Calculations on the Ru-Ni-Ga compound RuNi4Ga5 in P4/mmm with MACE-MPA-0 (machine-learned potential) yield a Hill-averaged shear modulus GH of 49.69 GPa, a Hill Young's modulus EH of 135.1 GPa, a c11 of 193.3 GPa, a c12 of 146.1 GPa, a c13 of 138.4 GPa and a c33 of 214.9 GPa.
Calculations on the (100) surface of Tl5Br4I in C2/m (20.3 Å film) with PBEsol yield an electron affinity (EA) of 3.21 eV.
With HSE06, we obtain for neutral interstitial Si (Si_{i}) in barium platinum zinc silicide Ba2Pt3ZnSi4 in P-4m2 (30-site supercell, all Δμ = 0 relative to the elemental phases) (remark: doubtful: it includes the strain energy of another functional's geometry) a formation enthalpy of 1.12 eV.
Calculations on La2TiZnAs2O2 in P-4m2 with HSE06 yield an average DOS within approximately ±0.4 eV of the Fermi level of 0.346 states/eV per atom.
Calculations on the Fe-Pt-Ni compound Fe2Pt3Ni4 in C2/m with EAM (force field) yield a B0 of 195 GPa.
Calculations on a neutral H vacancy (VH) in strontium zinc bismuth hydride SrZnBiH in P3m1 (36-site supercell) with WC yield a calculated ε(lowest unoccupied) − ε(highest occupied) of 0.000 eV.
Calculations on the Pt-Zn compound Pt3Zn2 in R-3m with LDA (remark: doubtful: it includes the strain energy of another functional's geometry) yield a formation energy of -0.36 eV per atom.
Calculations on the (110) facet of cobalt nickel arsenide CoNiAs in F-43m (3.8 Å thick layer) with r2SCAN yield a surface energy of 1.48 J/m².
Calculations on the (110) facet of calcium zinc oxide Ca4ZnO5 in I4 (10.4 Å thick layer) with HSE06 yield an ionization energy of 4.35 eV.
With HSE06, we obtain for the (11-20) facet of barium strontium telluride BaSrTe2 in R3m (11.7 Å thick layer) a calculated Eg^dir of 2.590 eV.
Calculations on vanadium at the Ti position (next to 2 As, 3 Ga and 10 Ti) in titanium gallium arsenide Ti10Ga3As3 in P-62m (site fraction 1/20) with HSE12 (remark: doubtful: the cells may be in different spin or electronic states, so their differences needn't come from the stated change) yield an average DOS within approximately ±0.4 eV of the Fermi level of 0.340 states/eV per atom.
Calculations on Au8Zn2Sn in C2/m with SevenNet-l3i5 (machine-learned potential) yield a B0 of 90 GPa.
With LDA, we obtain for a (001)-oriented Cs3H2F surface in Immm (13.0 Å thick layer) a calculated energy gap of 2.14 eV.
With HSE06, we obtain for Fe at the Nb position (FeNb) in monoclinic wolframite ScNbO4 (site fraction 1/4) a lattice constant a of 4.767 angstrom, a cell length b of 5.590 angstrom, a unit-cell parameter c of 5.046 angstrom, a mean dopant-site bond length (CN = 6) of 1.863 angstrom and a lattice volume change on a per-atom basis of -3.146 %.
With r2SCAN, we obtain for Cs2CdPb in Cmcm a formation energy of -0.29 eV per atom.
Calculations on the (101) facet of Lu-Pb compound LuPb2 in I4/mmm (3.6 Å thick layer) with MS-B86bl (remark: doubtful: it includes the strain energy of another functional's geometry) yield a surface energy of 0.62 J/m².
With PBEsol+DMFT, we obtain for the Ta-Ru-Au compound TaRuAu in I4mm a largest persistent d-electron local moment in the paramagnet of 0.103 μB, a largest instantaneous d-shell magnetic moment of 1.487 μB and a quasiparticle mass renormalization of 1.129.
Calculations on a neutral Se vacancy (site 2 of 2) in BeZnSe2 in Pmc21 (32-atom cell) with GW (G0W0 from r2SCAN) yield a calculated largest energy gap near the Fermi level of 3.213 eV and a calculated ε(lowest unoccupied) − ε(highest occupied) of 3.213 eV.
Calculations on the Ti-Hf-Zr compound TiHf5Zr3 in P-62m with r2SCAN+rVV10 yield an average DOS within approximately ±0.4 eV of the Fermi level of 0.891 states/eV per atom and an energy relative to the composition-weighted average of TiZr8 and TiHf8 in their P6/mmm forms of -13.36 meV per atom.
Calculations on Rh substituting for Bi in rhombohedral BiFeO3 in R3c (1 in 8) with PBEsol+DMFT yield a largest persistent d-electron local moment in the paramagnet of 4.706 μB and a largest instantaneous d-shell magnetic moment of 4.733 μB.
With HSE06, we obtain for neutral antisite P on the Cu sublattice (PCu) (site 2 of 2) in Zr2Cu2GeSiP2 in P-4m2 (32-site supercell) an average DOS within approximately ±0.4 eV of the Fermi level of 0.215 states/eV per atom.
With r2SCAN, we obtain for neutral antisite Al on the Ga sublattice (AlGa) (site 2 of 5) in gallium aluminum antimonide Ga7AlSb8 in Pmm2 (32-site supercell) a mean radial displacement of the defect's first coordination shell (positive outward) of 0.010 angstrom and a largest displacement magnitude among host-lattice atoms of 0.011 angstrom.
With r2SCAN, we obtain for W at the Mo position (W_{Mo}) in vanadium molybdenum chromium nitride VMo2CrN4 in P-6m2 (site fraction 1/8) an average DOS within approximately ±0.4 eV of the Fermi level of 0.471 states/eV per atom.
With WC, we obtain for a (010)-oriented film of Ca-Pd-Cu compound Ca3PdCu (thickness ≈ 8 Å, indices referred to the ordered cell, Sr substituted for the outermost Ca) a work function φ of 1.75 eV.